V2Ru3 (I4/mmm), Mn substituting for V, 1 in 10 by DFT-PBEsol → density of states N(E) averaged over approximately EF ± 0.4 eV 0.895 states/eV per atom, spin polarization ratio near the Fermi energy 1.43 %, net spin magnetic moment per cell 3.045 Bohr magnetons, maximum spin magnetic moment on a single atom 2.883 Bohr magnetons
Mg2Pd3Cu3 (Pmmm), neutral Cu-on-Mg antisite, 32-atom cell by HISS → density of states N(E) averaged over approximately EF ± 0.4 eV 0.184 states/eV per atom
Rh-Ni-Al compound Rh3NiAl6 (P3m1, no. 156) by vdW-DF3-opt2 → density of states N(E) averaged over approximately EF ± 0.4 eV 0.466 states/eV per atom
C2Hf3Sn (P63/mmc, no. 194), point defect V_Sn^{×}, supercell size: 36 atoms by DFT-PBEsol → density of states N(E) averaged over approximately EF ± 0.4 eV 0.324 states/eV per atom